We ran r2SCAN meta-GGA on LiRuAs (P4/nmm) and found that its mean ε2 over 800–2500 nm (interband only, no Drude term) is 8.2. We ran r2SCAN meta-GGA on Ca3Al2Sn4 (C2/m, #12) and found that its mean ε2 over 800–2500 nm (interband only, no Drude term) is 19.